DFT results

The gallium–hydrogen complex (Ga_Si–H_i) in 4H-carborundum (4H polytype, charge 0, C1 symmetry) was studied in RPBE at r2SCAN's lattice, where its length of the defect's H-C bond equals 1.109 angstrom.